alpha-Al2O3 [R-3c], Ca on Al's site, charge +1, spin 1, about C1 symmetry, nucleus: Al with 6 O at 1.85 to 1.97 Å, 1.87 Å from the atom with the most spin; DFT-HSE06; ²⁷Al quadrupolar coupling constant: 1.14 MHz; quadrupole asymmetry parameter: 0.62; local spin population from Voronoi analysis: -0.004 electrons; s-orbital spin population in the atom's PAW sphere: -0.001 electrons; p-orbital spin population in the atom's PAW sphere: -0.003 electrons; atomic d spin population ρd (PAW sphere): -0.001 electrons
aluminum nitride (AlN), (Zn_Al + Zn_Al) complex, charge +1, spin 3/2, about Cs symmetry, nucleus: Al with 4 N at 1.86 to 1.89 Å, 1.89 Å from the atom with the most spin; PBEsol on HSE06 geometries; ²⁷Al quadrupolar coupling constant: -4.06 MHz; local spin population from Voronoi analysis: 0.002 electrons